Simulation summary

Within PBEsol ΔSCF on r²SCAN+rVV10 geometries, a C atom (in C3H9HfNO; bonded to 3 H and C) of the adsorbed product of the step (O)2Hf(NEtMe)2* + H2O → (O)2Hf(NEtMe)(OH)* + HNEtMe (earlier: Hf(NEtMe)4 binds at O-H and loses NEtMe as HNEtMe, then the grafted group loses NEtMe as HNEtMe to another O-H) on amorphous SiO2 with 4.1 OH per nm² (coverage 0.69 per nm²) (remark: not checked against measurements; one small patch, and a learned potential made the glass; the surface is metastable, as it has a lower form; the product may have lower forms) is found to have a BE(C 1s) − BE(C 1s of C bonded to 3 H and one C in Hf(NEtMe)4 gas) of -0.15 eV.
A C atom (in C12H33HfN4; bonded to 3 H and C; 3.8 Å above the adsorbate-free surface's top heavy atom; one of 3 alike) of reacted Hf(NEtMe)4 (turned into C12H33HfN4 (with H from the slab, on O)) on a-Al$_{2}$O$_{3}$ (7.2 OH/nm²) (θ = 0.45 nm⁻²) was studied in r²SCAN ΔSCF on r²SCAN+rVV10 geometries (remark: not checked against measurements; one small patch, and a learned potential made the glass; the surface is metastable, as it has a lower form; other products may be lower), where its BE(C 1s) − BE(C 1s of C bonded to 3 H and one C in Hf(NEtMe)4 gas) equals 0.00 eV, its initial-state part of the C 1s shift (relative to C bonded to 3 H and C in gaseous Hf(NEtMe)4) equals 0.53 eV and its final-state (screening) part of the C 1s shift (relative to C bonded to 3 H and C in gaseous Hf(NEtMe)4) equals -0.53 eV.
A C atom (bonded to 2 H, C and Zn; one of 2 alike) of intact adsorbed ZnEt2 on β-Si3N4(0001) with 6.0 NH2 and 6.0 NH per nm² (coverage 0.67 per nm²) was studied in r²SCAN ΔSCF on r²SCAN+rVV10 geometries (remark: not checked against measurements), where its core-level C 1s binding-energy shift (relative to C bonded to 2 H, C and Zn in gaseous ZnEt2) equals -2.22 eV, its initial-state part of the C 1s shift (relative to C bonded to 2 H, C and Zn in gaseous ZnEt2) equals -1.23 eV and its final-state (screening) part of the C 1s shift (relative to C bonded to 2 H, C and Zn in gaseous ZnEt2) equals -0.99 eV.
A C atom (bonded to H and 2 C) of intact adsorbed hexafluoroacetylacetone (enol) on Ru(0001)-p(2×2)-O (θ = 1/4, hcp sites) (θ = 0.99 nm⁻²) was studied in r²SCAN ΔSCF on r²SCAN+rVV10 geometries (remark: not checked against measurements), where its core-level C 1s binding-energy shift (relative to C bonded to H and 2 C in gaseous Hhfac, after adding the adsorbate-free surface's work function) equals -2.46 eV, its initial-state part of the C 1s shift (relative to C bonded to H and 2 C in gaseous Hhfac, after adding the adsorbate-free surface's work function) equals 0.16 eV and its final-state (screening) part of the C 1s shift (relative to C bonded to H and 2 C in gaseous Hhfac, after adding the adsorbate-free surface's work function) equals -2.62 eV.
A C atom (bonded to 3 H and C) of intact adsorbed EtI on Mo(110)-(2×1)-O (θ = 1/2, 3-fold hollow sites) (θ = 0.89 nm⁻²) was studied in RPBE ΔSCF on r²SCAN+rVV10 geometries (remark: not checked against measurements), where its core-level C 1s binding-energy shift (relative to C bonded to 3 H and C in gaseous EtI, after adding the adsorbate-free surface's work function) equals -1.07 eV.
A C atom (in C2F3O2; bonded to 3 F and C) of reacted CF3COOH (split into C2F3O2 (on Hf) and H (on O)) on a-HfO$_{2}$ (6.7 OH/nm²) (θ = 0.84 nm⁻²) was studied in PBEsol ΔSCF on r²SCAN+rVV10 geometries (remark: not checked against measurements; one small patch, and a learned potential made the glass; other products may be lower), where its chemical shift ΔE$_{b}$ of the carbon 1s binding energy relative to carbon bonded to 3 fluorine atoms and to carbon in CF$_{3}$COOH vapour equals -1.85 eV.
A C atom (in C7H5CoO2; bonded to H, 2 C and Co; one of 5 alike) of reacted CoCp(CO)2 (inserted into a surface Si-Si bond) on 2×1-reconstructed Si(100) slab with both atoms of every dimer singly F-terminated (θ = 0.85 nm⁻²) was studied in PBEsol ΔSCF on r²SCAN+rVV10 geometries (remark: not checked against measurements; other products may be lower), where its core-level C 1s binding-energy shift (relative to C bonded to H, 2 C and Co in gaseous CoCp(CO)2) equals -0.41 eV.
Within PBEsol ΔSCF on r²SCAN geometries, a C–Si defect pair ($\mathrm{C_{N}}$–$\mathrm{Si_{Al}}$) in wurtzite AlN (charge 0, atom: C with 1 Si at 1.78 Å and 3 Al at 1.93 to 1.95 Å, part of the defect) (remark: such values missed their lab check) is found to have a C 1s BE shift referenced to the carbon-on-nitrogen defect with charge -1 of 1.20 eV.